Relaxed structures from a DFT study of interstitial H near the interface of pseudomorphic Si on Si0.75Ge0.25(001)

They can include metastable forms and reference structures, such as a clean host or a free molecule. Learned potentials proposed many of the starting structures, and made any amorphous part.

A periodic cell (Ge30HSi210, charge -1), relaxed in r2SCAN:
241
Lattice="12.287 0 0 0 12.287 0 0 0 32.6992" pbc="T T T"
Si 7.989 0.604 0.692
Si 11.672 1.872 0.695
Si 3.068 3.06 0.712
Si 6.744 4.327 0.693
Ge 10.442 5.529 0.717
Si 1.848 6.747 0.711
Si 5.523 7.999 0.71
Ge 9.208 9.22 0.719
Ge 0.636 10.406 0.695
Si 4.31 11.671 0.718
Ge 0.014 0.028 2.082
Si 3.694 1.226 2.073
Ge 7.379 2.467 2.077
Si 11.075 3.671 2.097
Si 2.435 4.896 2.053
Si 6.165 6.165 2.051
Si 9.844 7.378 2.116
Si 1.245 8.56 2.102
Si 4.905 9.829 2.083
Si 8.554 11.081 2.084
Si 5.521 1.813 3.445
Si 0.616 4.316 3.442
Ge 4.292 5.548 3.425
Si 7.987 6.774 3.425
Si 6.736 10.448 3.449
Si 1.881 0.617 3.452
Si 9.251 3.064 3.457
Si 11.693 7.969 3.463
Si 3.071 9.22 3.453
Ge 10.406 11.676 3.484
Si 6.145 0.004 4.816
Ge 1.228 2.461 4.846
Ge 8.614 4.924 4.832
Si 0.018 6.134 4.831
Si 3.651 7.387 4.82
Si 7.366 8.596 4.772
Si 11.081 9.801 4.808
Si 2.487 11.077 4.798
Si 9.816 1.264 4.862
Ge 4.916 3.657 4.851
Si 7.968 0.656 6.182
Si 11.645 1.847 6.234
Si 6.767 4.293 6.229
Si 10.492 5.515 6.211
Si 1.848 6.746 6.199
Ge 5.533 7.96 6.178
Ge 9.226 9.166 6.173
Ge 0.633 10.457 6.196
Si 4.298 11.721 6.165
Si 3.062 3.086 6.256
Si 0.001 0.031 7.594
Si 3.691 1.237 7.573
Si 7.371 2.464 7.578
Si 11.065 3.688 7.598
Si 2.471 4.931 7.596
Si 6.126 6.101 7.583
Si 9.832 7.311 7.569
Si 1.243 8.579 7.555
Ge 4.909 9.877 7.559
Ge 8.624 11.092 7.561
Si 1.85 0.636 8.933
Si 5.526 1.867 8.929
Si 9.211 3.063 8.946
Si 7.987 6.699 8.889
Si 6.773 10.459 8.916
Si 0.626 4.313 8.95
Si 4.298 5.537 8.972
Ge 11.676 7.989 8.951
Ge 3.056 9.188 8.987
Si 10.479 11.682 8.969
Ge 7.427 8.592 10.232
Ge 6.174 0.018 10.314
Si 9.822 1.222 10.303
Si 1.265 2.477 10.296
Si 4.906 3.682 10.307
Si 8.564 4.893 10.294
Si 0.048 6.139 10.331
Si 2.404 11.084 10.295
Si 11.067 9.854 10.35
Ge 3.858 7.388 10.466
Si 8.029 0.619 11.716
Ge 11.697 1.812 11.672
Si 3.07 3.098 11.687
Si 6.744 4.268 11.675
Ge 10.425 5.561 11.659
Si 1.873 6.758 11.693
Si 9.224 9.236 11.684
Si 0.625 10.441 11.689
Ge 4.239 11.712 11.681
Si 5.869 8.056 11.957
H 7.125 8.492 12.883
Si 7.39 2.46 13.042
Si 9.768 7.397 13.049
Si 1.239 8.595 13.032
Si 3.637 1.27 13.064
Ge 11.049 3.689 13.092
Si 2.453 4.925 13.059
Si 6.148 6.041 13.108
Ge 4.862 9.866 13.13
Si 8.596 11.051 13.061
Si 0.006 12.242 13.077
Si 1.839 0.58 14.424
Ge 5.524 1.845 14.437
Si 9.173 3.096 14.448
Si 0.644 4.298 14.425
Si 4.283 5.507 14.439
Si 7.97 6.743 14.435
Ge 11.647 8.01 14.402
Si 10.437 11.654 14.415
Si 3.009 9.199 14.466
Si 6.772 10.455 14.453
Ge 9.804 1.223 15.803
Ge 1.235 2.442 15.813
Si 4.909 3.707 15.828
Si 8.599 4.929 15.815
Ge 0.011 6.129 15.822
Si 3.688 7.364 15.795
Si 7.368 8.595 15.786
Si 11.038 9.853 15.813
Si 2.437 11.048 15.81
Si 6.145 12.265 15.826
Si 5.531 7.99 17.149
Si 7.949 0.607 17.197
Si 11.658 1.842 17.199
Si 3.098 3.072 17.193
Si 6.759 4.31 17.167
Si 10.424 5.508 17.189
Si 1.876 6.762 17.187
Si 9.199 9.21 17.157
Si 0.596 10.454 17.167
Si 4.288 11.663 17.158
Si 3.687 1.216 18.526
Si 7.362 2.465 18.529
Si 11.051 3.682 18.544
Si 2.463 4.913 18.536
Si 6.139 6.151 18.516
Si 9.825 7.372 18.517
Si 1.228 8.607 18.517
Si 4.906 9.824 18.513
Si 8.588 11.047 18.525
Si 12.275 12.284 18.535
Si 1.839 0.613 19.877
Si 5.525 1.839 19.881
Si 9.205 3.069 19.886
Si 0.614 4.3 19.882
Si 4.305 5.531 19.881
Si 7.981 6.761 19.872
Si 11.67 7.984 19.868
Si 3.068 9.218 19.873
Si 6.746 10.437 19.875
Si 10.431 11.667 19.879
Si 9.821 1.224 21.232
Si 1.227 2.456 21.231
Si 4.912 3.685 21.231
Si 8.595 4.918 21.229
Si 12.284 6.145 21.227
Si 3.682 7.374 21.227
Si 7.365 8.599 21.229
Si 11.054 9.825 21.226
Si 2.455 11.058 21.229
Si 6.141 12.282 21.229
Si 7.981 0.609 22.584
Si 11.668 1.841 22.579
Si 3.069 3.072 22.582
Si 6.755 4.299 22.582
Si 10.441 5.53 22.578
Si 1.84 6.759 22.58
Si 5.524 7.985 22.581
Si 9.211 9.212 22.58
Si 0.61 10.443 22.578
Si 4.297 11.673 22.581
Si 12.283 -0.001 23.932
Si 3.683 1.229 23.933
Si 7.37 2.455 23.933
Si 11.055 3.686 23.931
Si 2.453 4.916 23.932
Si 6.139 6.142 23.933
Si 9.827 7.371 23.932
Si 1.225 8.601 23.932
Si 4.912 9.829 23.932
Si 8.599 11.055 23.935
Si 1.84 0.616 25.283
Si 5.527 1.842 25.284
Si 9.213 3.069 25.284
Si 0.611 4.301 25.283
Si 4.297 5.528 25.283
Si 7.985 6.755 25.284
Si 11.669 7.986 25.284
Si 3.069 9.217 25.282
Si 6.755 10.441 25.285
Si 10.442 11.672 25.286
Si 9.829 1.229 26.639
Si 1.227 2.46 26.636
Si 4.912 3.685 26.634
Si 8.597 4.91 26.636
Si 12.284 6.144 26.637
Si 3.683 7.373 26.632
Si 7.372 8.598 26.635
Si 11.057 9.829 26.637
Si 2.456 11.061 26.634
Si 6.141 12.286 26.636
Si 7.982 0.613 27.988
Si 11.673 1.846 27.991
Si 3.072 3.073 27.987
Si 6.753 4.297 27.988
Si 10.439 5.525 27.987
Si 1.842 6.76 27.985
Si 5.528 7.983 27.982
Si 9.214 9.216 27.988
Si 0.616 10.445 27.986
Si 4.298 11.674 27.988
Si 0.005 0.001 29.338
Si 3.686 1.232 29.342
Si 7.366 2.454 29.342
Si 11.057 3.687 29.347
Si 2.459 4.918 29.337
Si 6.135 6.14 29.337
Si 9.824 7.369 29.335
Si 1.232 8.604 29.338
Si 4.918 9.825 29.332
Si 8.6 11.061 29.341
Si 1.845 0.615 30.694
Si 5.526 1.843 30.701
Si 9.209 3.068 30.693
Si 0.621 4.305 30.691
Si 4.296 5.531 30.698
Si 7.976 6.759 30.684
Si 11.671 7.983 30.678
Si 3.082 9.21 30.689
Si 6.754 10.445 30.689
Si 10.448 11.68 30.687
Si 1.232 2.461 32.046
Si 8.575 4.912 32.03
Si 0.021 6.155 32.036
Si 7.345 8.595 32.035
Si 11.056 9.826 32.014
Si 2.496 11.061 32.032
Si 9.833 1.23 32.051
Si 4.904 3.688 32.054
Si 3.686 7.373 32.058
Si 6.144 12.284 32.05

A periodic cell (Ge30HSi210, charge -1), relaxed in r2SCAN:
241
Lattice="12.287 0 0 0 12.287 0 0 0 32.6992" pbc="T T T"
Si 7.991 0.605 0.69
Si 11.672 1.874 0.694
Si 3.068 3.063 0.713
Si 6.745 4.329 0.693
Ge 10.442 5.529 0.718
Si 1.849 6.749 0.712
Si 5.523 7.999 0.709
Ge 9.209 9.221 0.718
Ge 0.637 10.407 0.695
Si 4.311 11.673 0.717
Ge 0.014 0.029 2.08
Si 3.696 1.229 2.073
Ge 7.383 2.468 2.075
Si 11.075 3.671 2.099
Si 2.434 4.899 2.055
Si 6.166 6.167 2.051
Si 9.844 7.379 2.116
Si 1.245 8.561 2.104
Si 4.905 9.829 2.081
Si 8.555 11.081 2.083
Si 1.881 0.62 3.448
Si 5.526 1.816 3.443
Si 0.613 4.32 3.444
Ge 4.292 5.55 3.426
Si 7.988 6.775 3.426
Si 6.736 10.448 3.446
Si 9.252 3.063 3.46
Si 11.691 7.971 3.463
Si 3.072 9.222 3.453
Ge 10.406 11.677 3.483
Si 6.146 0.003 4.811
Ge 1.229 2.462 4.842
Ge 8.618 4.926 4.833
Si 0.01 6.137 4.836
Si 3.652 7.39 4.821
Si 7.368 8.598 4.771
Si 11.078 9.802 4.808
Si 2.486 11.081 4.796
Si 9.816 1.261 4.866
Ge 4.925 3.661 4.85
Si 7.964 0.649 6.181
Si 11.649 1.85 6.232
Si 3.07 3.079 6.246
Si 6.775 4.296 6.234
Si 10.484 5.519 6.223
Si 1.846 6.748 6.196
Ge 5.536 7.96 6.179
Ge 9.224 9.168 6.175
Ge 0.629 10.464 6.193
Si 4.297 11.729 6.159
Si 1.223 8.578 7.549
Ge 4.919 9.887 7.546
Si 0.004 0.036 7.594
Si 3.695 1.24 7.578
Si 7.376 2.458 7.572
Si 11.064 3.685 7.597
Si 2.47 4.922 7.577
Si 6.153 6.114 7.593
Si 9.815 7.318 7.582
Ge 8.618 11.087 7.568
Si 1.855 0.635 8.939
Si 5.531 1.882 8.931
Si 9.207 3.062 8.94
Si 0.638 4.301 8.937
Si 4.311 5.503 8.944
Si 7.989 6.721 8.941
Si 6.76 10.469 8.929
Ge 11.666 7.985 8.961
Ge 3.04 9.229 8.952
Si 10.479 11.69 8.964
Ge 6.176 0.036 10.312
Si 9.825 1.227 10.302
Si 1.269 2.473 10.299
Si 4.923 3.688 10.33
Si 8.587 4.89 10.302
Si 0.067 6.121 10.316
Ge 7.381 8.62 10.299
Si 11.071 9.87 10.345
Si 2.407 11.088 10.317
Ge 3.708 7.344 10.361
Ge 10.485 5.491 11.636
Si 8.026 0.646 11.718
Ge 11.706 1.793 11.675
Si 3.077 3.087 11.69
Si 6.763 4.313 11.691
Si 1.839 6.744 11.731
Si 5.571 7.956 11.727
Si 9.219 9.309 11.672
Si 0.629 10.421 11.704
Ge 4.268 11.689 11.693
H 8.226 6.835 11.906
Si 9.474 7.288 12.828
Si 7.386 2.486 13.045
Si 3.646 1.253 13.067
Ge 11.081 3.663 13.104
Si 2.457 4.906 13.075
Si 6.152 6.126 13.095
Si 1.21 8.583 13.069
Ge 4.919 9.8 13.104
Si 8.615 11.093 13.075
Si 0.014 12.229 13.081
Ge 11.505 7.969 14.298
Si 1.845 0.576 14.427
Ge 5.527 1.848 14.437
Si 9.178 3.105 14.446
Si 0.649 4.3 14.448
Si 4.29 5.527 14.43
Si 10.456 11.655 14.437
Si 7.935 6.747 14.512
Si 3.031 9.183 14.45
Si 6.797 10.449 14.457
Ge 9.811 1.233 15.806
Ge 1.242 2.438 15.82
Si 4.911 3.717 15.82
Si 8.591 4.921 15.839
Ge 12.283 6.168 15.789
Si 3.679 7.361 15.803
Si 7.374 8.61 15.832
Si 11.054 9.818 15.787
Si 2.449 11.035 15.798
Si 6.141 12.261 15.819
Si 0.595 10.444 17.149
Si 7.954 0.598 17.191
Si 11.664 1.843 17.204
Si 3.104 3.078 17.192
Si 6.752 4.301 17.177
Si 10.436 5.516 17.182
Si 1.859 6.76 17.18
Si 5.518 7.995 17.16
Si 9.226 9.221 17.165
Si 4.288 11.659 17.157
Si 3.693 1.219 18.523
Si 7.358 2.454 18.53
Si 11.053 3.688 18.54
Si 2.461 4.918 18.532
Si 6.139 6.152 18.519
Si 9.828 7.372 18.518
Si 1.227 8.608 18.514
Si 4.901 9.827 18.524
Si 8.596 11.048 18.53
Si 12.284 12.277 18.527
Si 1.842 0.614 19.873
Si 5.525 1.835 19.886
Si 9.206 3.067 19.88
Si 0.615 4.302 19.881
Si 4.303 5.532 19.88
Si 7.984 6.762 19.872
Si 11.672 7.986 19.869
Si 3.061 9.22 19.877
Si 6.75 10.437 19.876
Si 10.44 11.669 19.879
Si 9.826 1.225 21.231
Si 1.23 2.457 21.228
Si 4.913 3.686 21.231
Si 8.595 4.916 21.225
Si -0.001 6.147 21.227
Si 3.681 7.375 21.228
Si 7.367 8.598 21.23
Si 11.055 9.826 21.227
Si 2.454 11.061 21.231
Si 6.142 12.28 21.233
Si 7.985 0.609 22.583
Si 11.671 1.843 22.578
Si 3.07 3.074 22.581
Si 6.757 4.299 22.581
Si 10.441 5.53 22.576
Si 1.84 6.76 22.581
Si 5.524 7.986 22.581
Si 9.212 9.213 22.58
Si 0.609 10.445 22.58
Si 4.297 11.672 22.583
Si 12.284 0.001 23.933
Si 3.684 1.23 23.932
Si 7.372 2.455 23.932
Si 11.057 3.687 23.93
Si 2.454 4.917 23.932
Si 6.141 6.142 23.932
Si 9.827 7.37 23.931
Si 1.226 8.603 23.933
Si 4.913 9.829 23.933
Si 8.601 11.056 23.936
Si 1.841 0.617 25.283
Si 5.528 1.842 25.283
Si 9.215 3.07 25.283
Si 0.612 4.303 25.284
Si 4.298 5.529 25.283
Si 7.985 6.755 25.283
Si 11.67 7.987 25.284
Si 3.069 9.217 25.283
Si 6.756 10.442 25.285
Si 10.443 11.674 25.287
Si 6.141 0 26.636
Si 9.829 1.23 26.64
Si 1.228 2.461 26.636
Si 4.914 3.685 26.633
Si 8.598 4.911 26.635
Si 12.285 6.145 26.637
Si 3.685 7.373 26.632
Si 7.373 8.599 26.635
Si 11.058 9.83 26.637
Si 2.457 11.062 26.634
Si 7.983 0.615 27.988
Si 11.674 1.847 27.991
Si 3.073 3.074 27.987
Si 6.754 4.298 27.988
Si 10.44 5.526 27.987
Si 1.844 6.761 27.985
Si 5.529 7.984 27.981
Si 9.215 9.217 27.988
Si 0.617 10.446 27.985
Si 4.298 11.675 27.989
Si 0.006 0.002 29.338
Si 3.687 1.233 29.342
Si 7.367 2.455 29.342
Si 11.058 3.689 29.347
Si 2.46 4.919 29.337
Si 6.136 6.141 29.336
Si 9.825 7.37 29.335
Si 1.233 8.605 29.338
Si 4.918 9.827 29.331
Si 8.601 11.062 29.341
Si 1.846 0.616 30.694
Si 5.526 1.845 30.702
Si 9.209 3.069 30.693
Si 0.622 4.306 30.691
Si 4.297 5.532 30.697
Si 7.977 6.759 30.684
Si 11.672 7.983 30.678
Si 3.083 9.212 30.689
Si 6.755 10.446 30.688
Si 10.449 11.681 30.686
Si 9.834 1.231 32.05
Si 1.233 2.462 32.046
Si 8.576 4.914 32.03
Si 0.021 6.156 32.037
Si 7.345 8.595 32.034
Si 11.057 9.827 32.013
Si 2.497 11.063 32.032
Si 6.145 12.285 32.05
Si 4.904 3.69 32.055
Si 3.686 7.373 32.057

A periodic cell (Ge30HSi210, net moment 1 μB), relaxed in r2SCAN:
241
Lattice="12.287 0 0 0 12.287 0 0 0 32.6992" pbc="T T T"
Si 7.983 0.604 0.685
Si 11.667 1.869 0.69
Si 3.062 3.06 0.709
Si 6.739 4.326 0.689
Ge 10.435 5.524 0.712
Si 1.842 6.744 0.705
Si 5.517 7.998 0.705
Ge 9.202 9.219 0.712
Ge 0.631 10.404 0.689
Si 4.305 11.672 0.714
Si 2.423 4.894 2.05
Si 6.157 6.164 2.045
Ge 0.007 0.023 2.074
Si 3.687 1.225 2.069
Ge 7.372 2.464 2.071
Si 11.064 3.665 2.092
Si 9.834 7.375 2.107
Si 1.234 8.555 2.093
Si 4.897 9.827 2.075
Si 8.544 11.079 2.073
Si 1.874 0.612 3.444
Si 5.514 1.812 3.439
Si 0.6 4.312 3.435
Ge 4.282 5.546 3.417
Si 7.978 6.771 3.416
Si 3.06 9.214 3.439
Si 6.727 10.447 3.439
Si 9.241 3.056 3.455
Si 11.68 7.966 3.452
Ge 10.393 11.676 3.469
Si 6.136 0.001 4.807
Ge 1.211 2.453 4.834
Ge 4.905 3.657 4.844
Ge 8.603 4.92 4.821
Si 12.281 6.13 4.821
Si 3.636 7.384 4.809
Si 7.354 8.594 4.76
Si 11.059 9.8 4.789
Si 2.476 11.066 4.786
Si 9.803 1.252 4.86
Si 4.288 11.709 6.149
Si 7.954 0.643 6.181
Si 11.633 1.84 6.229
Si 3.048 3.072 6.237
Si 6.76 4.287 6.219
Si 10.469 5.513 6.209
Si 1.826 6.742 6.179
Ge 5.52 7.954 6.162
Ge 9.21 9.164 6.161
Ge 0.605 10.464 6.169
Si 3.669 1.217 7.548
Si 1.192 8.58 7.514
Ge 4.916 9.871 7.547
Si 12.274 0.023 7.59
Si 7.36 2.457 7.567
Si 11.048 3.682 7.588
Si 2.437 4.917 7.565
Si 6.124 6.103 7.569
Si 9.802 7.314 7.566
Ge 8.607 11.074 7.564
Si 1.838 0.63 8.926
Si 5.505 1.84 8.89
Si 9.199 3.057 8.938
Si 0.607 4.304 8.942
Si 4.286 5.488 8.916
Si 7.965 6.707 8.908
Ge 11.648 7.988 8.941
Ge 2.999 9.24 8.909
Si 6.763 10.445 8.943
Si 10.46 11.681 8.965
Ge 6.165 0.021 10.307
Si 9.811 1.222 10.3
Si 1.247 2.469 10.287
Si 4.874 3.639 10.27
Si 8.552 4.892 10.283
Si 0.008 6.131 10.316
Ge 3.644 7.344 10.294
Ge 7.381 8.573 10.307
Si 11.047 9.851 10.344
Si 2.391 11.087 10.302
Si 6.714 4.226 11.606
Si 8.015 0.634 11.71
Ge 11.685 1.81 11.668
Si 3.055 3.069 11.676
Ge 10.401 5.554 11.665
Si 1.812 6.734 11.711
Si 5.489 7.976 11.652
Si 9.216 9.25 11.707
Si 0.61 10.439 11.692
Ge 4.255 11.68 11.684
Si 5.808 5.998 12.813
Si 7.373 2.473 13.047
Si 1.284 8.614 13.033
Si 3.636 1.245 13.059
Ge 11.034 3.685 13.092
Si 2.414 4.888 13.054
Si 9.871 7.436 13.057
Ge 4.936 9.803 13.102
Si 8.616 11.081 13.072
Si 0.01 12.248 13.079
H 7.062 6.41 13.769
Si 1.842 0.578 14.427
Ge 5.515 1.842 14.432
Si 9.164 3.102 14.445
Si 0.617 4.285 14.433
Si 4.214 5.497 14.437
Ge 11.718 8.041 14.43
Si 10.455 11.67 14.431
Si 3.067 9.198 14.459
Si 6.807 10.46 14.457
Si 8.32 6.886 14.696
Ge 9.812 1.239 15.813
Ge 1.242 2.44 15.818
Si 4.922 3.713 15.818
Ge 0.03 6.129 15.833
Si 3.701 7.367 15.801
Si 11.059 9.874 15.831
Si 2.462 11.047 15.803
Si 6.146 12.268 15.824
Si 8.65 4.905 15.876
Si 7.41 8.67 15.873
Si 7.958 0.608 17.198
Si 11.671 1.848 17.211
Si 3.109 3.083 17.189
Si 6.761 4.323 17.172
Si 10.465 5.511 17.23
Si 1.894 6.763 17.199
Si 5.542 7.989 17.16
Si 9.246 9.252 17.214
Si 0.624 10.46 17.173
Si 4.299 11.664 17.163
Si 0.008 0.004 18.542
Si 3.703 1.227 18.525
Si 7.373 2.47 18.527
Si 2.48 4.915 18.545
Si 6.155 6.158 18.531
Si 9.843 7.381 18.541
Si 1.243 8.611 18.527
Si 4.92 9.828 18.522
Si 11.082 3.68 18.573
Si 8.612 11.08 18.566
Si 1.857 0.623 19.882
Si 5.538 1.847 19.884
Si 9.217 3.073 19.892
Si 0.64 4.303 19.903
Si 4.318 5.536 19.89
Si 7.997 6.768 19.887
Si 11.689 7.991 19.885
Si 3.082 9.222 19.883
Si 6.759 10.444 19.887
Si 10.457 11.686 19.904
Si 6.15 0.003 21.235
Si 9.838 1.238 21.248
Si 1.246 2.459 21.246
Si 4.925 3.689 21.239
Si 8.606 4.92 21.236
Si 0.012 6.149 21.24
Si 3.693 7.379 21.236
Si 7.375 8.605 21.24
Si 11.067 9.832 21.239
Si 2.467 11.065 21.234
Si 7.992 0.613 22.589
Si 11.682 1.852 22.592
Si 3.084 3.076 22.593
Si 6.766 4.302 22.589
Si 10.451 5.533 22.585
Si 1.852 6.765 22.59
Si 5.534 7.99 22.589
Si 9.221 9.217 22.587
Si 0.623 10.45 22.586
Si 4.307 11.679 22.587
Si 0.004 0.004 23.939
Si 3.693 1.232 23.941
Si 7.378 2.457 23.939
Si 11.064 3.693 23.941
Si 2.462 4.92 23.939
Si 6.147 6.145 23.938
Si 9.834 7.373 23.938
Si 1.234 8.607 23.939
Si 4.919 9.834 23.937
Si 8.606 11.059 23.941
Si 1.846 0.62 25.289
Si 5.535 1.843 25.29
Si 9.22 3.072 25.288
Si 0.619 4.308 25.291
Si 4.304 5.531 25.288
Si 7.991 6.757 25.288
Si 11.676 7.99 25.288
Si 3.076 9.221 25.288
Si 6.761 10.444 25.289
Si 10.448 11.676 25.29
Si 6.145 0 26.64
Si 9.832 1.23 26.642
Si 1.23 2.463 26.64
Si 4.916 3.686 26.637
Si 8.6 4.912 26.639
Si 0.001 6.148 26.642
Si 3.688 7.376 26.635
Si 7.376 8.6 26.637
Si 11.061 9.832 26.64
Si 2.46 11.064 26.638
Si 7.985 0.614 27.989
Si 11.675 1.847 27.992
Si 3.074 3.075 27.989
Si 6.756 4.298 27.99
Si 10.442 5.527 27.988
Si 1.846 6.763 27.988
Si 5.531 7.985 27.983
Si 9.216 9.217 27.989
Si 0.618 10.447 27.987
Si 4.3 11.676 27.991
Si 0.004 0.002 29.338
Si 3.685 1.233 29.342
Si 7.366 2.454 29.342
Si 11.057 3.688 29.346
Si 2.459 4.919 29.337
Si 6.135 6.141 29.337
Si 9.823 7.369 29.335
Si 1.232 8.605 29.339
Si 4.917 9.826 29.332
Si 8.6 11.061 29.341
Si 1.844 0.615 30.693
Si 5.523 1.844 30.7
Si 9.207 3.068 30.691
Si 0.62 4.304 30.689
Si 4.295 5.531 30.697
Si 7.975 6.758 30.682
Si 11.67 7.981 30.676
Si 3.081 9.211 30.688
Si 6.752 10.445 30.687
Si 10.447 11.68 30.684
Si 9.829 1.228 32.047
Si 1.228 2.46 32.043
Si 8.571 4.91 32.026
Si 0.015 6.152 32.033
Si 7.34 8.594 32.03
Si 11.052 9.825 32.009
Si 2.493 11.062 32.029
Si 6.139 12.284 32.046
Si 4.899 3.687 32.052
Si 3.681 7.372 32.055
